DFT results

At the HSE06 on r²SCAN geometries level, an O atom (bonded to 1 In, 1 Ga and 1 Zn; 3.64 Å from the defect) at an O vacancy holding one H (charge -1; as H on metal; the missing O was bonded to 2 Ga and 1 Zn; nearest metals Ga at 1.4 Å, Zn at 1.9 Å, Ga at 2.3 Å, Ga at 3.0 Å and Zn at 3.4 Å) in amorphous InGaZnO$_{4}$ (remark: such values missed their lab check; a learned potential made the glass; it may ionize in a larger cell; metals trap two of the electrons, and in HSE06 such forms are almost never as stable as charge +1) shows a ¹⁷O quadrupole coupling constant (C_Q) of 3.74 MHz.